The DFT code (rVV10) predicts that Mg MOF-74 with Ni on 3 of six sites and H on its rings has a magnitude of the PH3 adsorption energy of 87.6 kJ mol⁻¹, a magnitude of the CO2 adsorption energy of 50.8 kJ mol⁻¹ and a restricting pore diameter of 10 Å.